PBEsol on r2SCAN geometries gives an extra Mo atom in amorphous MoN (relaxed from the largest voids, mean over sites) (remark: not checked against measurements; a learned potential made the glass) an insertion energy relative to bulk Mo of 0.02 eV.

B3LYP-D4/C-PCM predicts that the aqueous cleavage of the Ge-Si bond of GeH2(SiH3)-SiH3 (a cluster model of SiGe) by water (helped by H3PO4) (3 further explicit waters, etchant at 1 mol/L, direct path with no adduct) (remark: this method missed its lab check; ωB97M-V's barriers for Ge and SiGe are far above those from measured etch rates) has a Gibbs free energy rise ΔG (25 °C, between the two barrier-defining points of ωB97M-V) of 208.0 kJ/mol.

a collision-limit estimate on r2SCAN-D4//PBE0-D3(BJ) predicts that the gas-phase reaction W(C2Me2)(CO)5 → W(CO)5 + butyne (C2Me2: 2-butyne, butyne: 2-butyne) (remark: not checked against measurements) has a log10 k∞ (s⁻¹), upper bound, 200 °C of 3.9, a log10 k∞ (s⁻¹), upper bound, 300 °C of 6.3 and a log10 k∞ (s⁻¹), upper bound, 400 °C of 8.0.

DD-r2SCAN gives the rhodium interstitial in GaN (ground-state structure at each charge state q) (remark: not checked against measurements) a charge-state -1 relaxation volume, Fermi level pinned to the valence band edge of 21.4 Å³, a relaxation volume (charge state -1, electron reservoir at the CBM) of 15.4 Å³, a biaxial strain coefficient of the formation energy ((001) plane, tensile strain positive) in charge state -1, Fermi energy at the valence-band maximum of -444 meV/%, a strain derivative of the defect formation energy for uniaxial stress along [100] (tensile strain positive), charge state -1, EF at the VBM, minimum over defect orientations of -183 meV/% and a max ∂E_form/∂ε for [100] uniaxial stress, tension positive, maximum taken over orientations, charge state q = -1, εF = VBM of -81 meV/%.

PBEsol at r2SCAN's lattice predicts that the nitrogen vacancy neighboring the hydrogen interstitial in AlN (charge 0, Cs symmetry, local vibrational mode: the highest of 3, an asymmetric Al-H-Al stretch) (remark: rough, as the stretch pulls hard on its neighbours) has an ω_harm of 2109 1/cm.

ωB97X-D3(BJ) predicts that gaseous GaHCl⁻ (singlet, anion of: chlorohydridogallium) has a zero-point energy EZP of 0.138 eV.

scalar-relativistic r2SCAN predicts that the tin–cesium neutral-atom pair in isolation (lowest-energy state found, separate α and β spatial orbitals) has a Nα − Nβ at R = 2.6 Å of 3, a Nα − Nβ at R = 2.8 Å of 3 and a Nα − Nβ at R = 3 Å of 3.

PBE0-D3(BJ)//ωB97X-D3(BJ) predicts that gaseous Ru(MeCp) (name: (methylcyclopentadienyl)ruthenium) (remark: not checked against measurements) has an IE_ad of 5.54 eV and an electron affinity (vertical) of 0.47 eV.

ωB97M-V/C-PCM//B3LYP-D4 gives the cleavage of the Ge–O bond by NH3 in water for the Ge(OH)3-OGe(OH)3 cluster model of GeO2 (explicit solvation by 3 further H2O, 1 mol dm⁻³ etchant, by an associative mechanism) (remark: this method missed its lab check) a relative Gibbs energy of intermediate 3 (adduct, 25 °C, separated reactants = 0) of 30.8 kJ/mol, a fourth transition-state free energy with respect to infinitely separated reactants (germanium–oxygen bond cleavage, 25 °C) of 33.5 kJ/mol and a free energy of the product complex with respect to the isolated reactants at 25 °C of 11.0 kJ/mol.

optB86b-vdW on r2SCAN geometries gives Fe migration by the vacancy mechanism in Ir (space group Fm-3m) (on Ir's site, paired with a vacancy of Ir) a m_Fe, lowest-energy state of 2.35 Bohr magnetons.

rev-vdW-DF2 predicts that the reaction SiClOH* → OH* + SiCl* on Mo/Si-terminated tetragonal MoSi2(110) (remark: not checked against measurements) has an energy change of the surface reaction, each species adsorbed on its own of 0.16 eV.

PBEsol + Boltzmann transport with a constant mean free path predicts that NaCl-type ZrAs (r2SCAN-relaxed structure) (remark: the same calculation in r2SCAN missed its lab check; the lattice has imaginary phonons at 295 K in one or more functionals) has a normal Hall coefficient at 295 K (low field, negative for n-type conduction) of -1.77 ×10⁻¹⁰ m³/C.

ωB97X-D3(BJ) predicts that gaseous TiCp⁻ (triplet, anion of: (cyclopentadienyl)titanium) (remark: a ground state's spin is unsure) has a zero-point energy EZP of 2.254 eV.

ωB97M-V//r2SCAN+rVV10 gives the etch reaction CaF2(s) + Hhfac(g) → CaF(hfac)(g) + HF(g) of CaF2 bulk phase (space group Fm-3m) (remark: only r2SCAN+rVV10 has a lab check's verdict) an overall reaction energy, normalised to the number of atoms removed of 3.70 eV.

DFT-r2SCAN gives a freestanding 0.72 nm (100) film of Cu (space group Fm-3m) (number of atomic layers: 4, T: 300 K, transport axis: [011]) (remark: not checked against measurements) a ballistic Landauer conductance per unit width at μ − EF = -0.2 eV of 10.3 G₀/nm, a ballistic Landauer conductance per unit width at μ − EF = -0.1 eV of 10.7 G₀/nm, a ballistic Landauer conductance per unit width at μ − EF = +0.1 eV of 11.8 G₀/nm and a ballistic Landauer conductance per unit width at μ − EF = +0.2 eV of 12.3 G₀/nm.

r2SCAN+rVV10 gives HNMe2 adsorbed on bare C54-TiSi2(001) (0.64 intact molecules per nm²) (remark: the thin slab distorts; the surface is metastable, as it has a lower form) a net Bader charge of the adsorbate of 0.00 e and a work function shift upon adsorption of -0.54 eV.

B2GP-PLYP-D3(BJ)//ωB97X-D3(BJ) gives the gas-phase ion-pair formation e⁻ + Ru(allyl)(CO)3 → Ru(CO)3⁻ + allyl⁺ + e⁻ (remark: not checked against measurements) a thermochemical reaction threshold ΔE(0 K) of 8.65 eV.

DFT-HSE06 predicts that O interstitial defect in amorphous InGaZnO4 (at a site where it rests at charge 0 as a peroxide ion, with O bonded to Ga at 1.96 Å, Zn at 2.07 Å, In at 2.38 Å, and O bonded to Ga at 2.05 Å, Ga at 2.12 Å, In at 2.38 Å, Fermi level at the conduction band minimum, against ½O2) (remark: a learned potential made the glass; not checked against measurements, and a related check on crystals missed; one site in one model; includes a lasting rearrangement of the glass) has an E^f (q = -2) of -1.41 eV.

r2SCAN on HSE06 geometries gives magnesium substituting for hafnium in ordered Hf0.5Zr0.5O2 (space group Pc) (polar orthorhombic phase, Hf and Zr in alternate (001) planes, charge -1, spin 1/2, about C1 symmetry, nucleus: O with 1 Hf at 2.06 Å and 2 Zr at 2.06 to 2.16 Å, 2.83 Å from the atom with the most spin) a ¹⁷O quadrupolar coupling constant CQ of -1.20 MHz and a Voronoi atomic spin population ρ of 0.018 electrons.

r2SCAN+rVV10 gives a surface Ru atom (bonded to H, 6 Al and 4 Ru; level with the adsorbate-free surface's top heavy atom; one of 2 alike) beside reacted GeH4 (split into GeH2 (on Ru) and 2 × H (on Ru)) on clean (110)-oriented RuAl surface (1.00 nm⁻² coverage) (remark: other products may be lower) a bond length d(Ru-H) of 1.86 Å, a smallest bonded Ru–Al distance of 2.56 Å, a largest bonded Ru–Al distance of 2.61 Å, a shortest Ru–Ru bond length of 2.94 Å and a d_max(Ru–Ru) of 3.01 Å.

DFT-PBEsol gives wurtzite GaN with Ti on 18.8% of the cation sites and compensating vacancies on 6.25% of the cation sites (stress-free, one quasi-random Ga36Ti9N48 cell) (remark: not checked against measurements) a unit-cell parameter a of 3.214 Å and a c-axis lattice constant of 5.153 Å.

r2SCAN-D4//ωB97X-D3(BJ) gives the gas-phase dissociative ionization e⁻ + POCl2 → PCl2⁺ + O + 2 e⁻ (remark: not checked against measurements) a thermochemical reaction threshold ΔE(0 K) of 13.70 eV.

rev-vdW-DF2//r2SCAN+rVV10 predicts that the reaction SiH2Cl2(g) → SiHCl2* + H* (dissociative adsorption; SiHCl2 goes to the Si adatom and H to the Si rest atom) at an adatom and the nearest rest atom (bare Si and bare Si) on adatom-reconstructed clean Si(111)-2×2 (1.54 nm² surface cell) (remark: r2SCAN+rVV10 missed its lab check on barriers) has an activation energy from the adsorbed state of 0.60 eV, an apparent activation energy (TS relative to the separated reactants) of 0.21 eV, a reverse reaction barrier of 1.92 eV and a max(Ej − Ei) over all states i and later states j of the reaction path of 0.60 eV.

r2SCAN + T-matrix and Boltzmann transport predicts that beryllium substituting for aluminum in zinc-blende AlP (space group F-43m) (net charge -1 per defect, number density 1 x 10^20/cm^3, scattering by free charge carriers excluded) (remark: this method missed its lab check on dopants that give free carriers; the defect's scattering is probably a little low) has a lattice thermal conductivity κL at 200 K of 134 W m⁻¹ K⁻¹, a lattice thermal conductivity κL at 400 K of 60.3 W m⁻¹ K⁻¹ and a lattice thermal conductivity κL at 600 K of 38.7 W m⁻¹ K⁻¹.